Computed values

α-cristobalite SiO2(101) with 4.9 single silanols per nm², O atom (in C2H6InO3; bonded to C, O and In) of the adsorbed product of the step O-InMe2* + O3 → O-InMe(OOOMe)* (earlier: InMe3 binds at O-H and loses Me as CH4), coverage 0.61 per nm²; r2SCAN on r2SCAN+rVV10 geometries (remark: the product may have lower forms); Bader effective charge of oxygen in the ground state: -0.64 e; Bader charge of O with the core hole (hole charge included): -0.38 e; Bader electrons gained by the adsorbate upon core-hole creation (overestimates the charge transfer): 0.11
hydroxylated (-111) face of monoclinic-phase HfO2 bearing 2.3 terminal and 2.3 bridging OH groups per square nanometer, surface O atom (bonded to 3 Hf, and to Hf of the adsorbate; 1.5 Å below the adsorbate-free surface's top heavy atom) beside the adsorbed product of the step O-H* + O-Hf(C5H5)(NMe2)2* → (O)2Hf(C5H5)(NMe2)* + HNMe2 (earlier: HfCp(NMe2)3 binds at O-H and loses NMe2 as HNMe2), θ = 0.76 nm⁻²; r2SCAN on r2SCAN+rVV10 geometries (remark: the product may have lower forms); Bader effective charge of oxygen in the ground state: -1.33 e; Bader charge of O with the core hole (hole charge included): -0.81 e
a-Al2O3 with OH coverage of 7.2 nm⁻², surface O atom (bonded to H and 2 Al; accepting an H bond from O, donating an H bond to Cl, donating an H bond to O; 2.5 Å below the adsorbate-free surface's top heavy atom) beside reacted ClF3 (split into ClFO (with O from the slab, with no bond to the surface) and 2 × F (on Al)), θ = 0.90 nm⁻²; r2SCAN on r2SCAN+rVV10 geometries (remark: one small patch, and a learned potential made the glass; the surface is metastable, as it has a lower form; other products may be lower); Bader effective charge of oxygen in the ground state: -1.57 e; Bader charge of O with the core hole (hole charge included): -0.91 e
InGaZnO4 (indium gallium zinc oxide) in P2/m, monoclinic, O self-interstitial next to a Si-for-Ga substitution, Ga and Zn in ordered rows, defect charge -1, O site: O–Ga 1.89–1.90 Å (×2), O–Zn 1.99–2.34 Å (×2); DFT-r2SCAN; q_Bader(O) for one atom 3.5 Å from the defect center: -1.31 e; q_Bader(O) for one atom 3.6 Å from the defect center: -1.30 e; q_Bader(O) for one atom 3.8 Å from the defect center: -1.31 e; q_Bader(O) for one atom 5.1 Å from the defect center: -1.30 e
ZnO (zinc monoxide), Si-for-Zn substitution, q = +2; DFT-r2SCAN; mean QTAIM charge q(O) of 4 atoms 1.7 Å from the centre of the defect: -1.49 e; mean QTAIM charge q(Zn) of 3 atoms 3.2 Å from the centre of the defect: 1.28 e; q_Bader(O) for one atom 3.2 Å from the defect center: -1.27 e; mean QTAIM charge q(Zn) of 9 atoms 3.3 Å from the centre of the defect: 1.28 e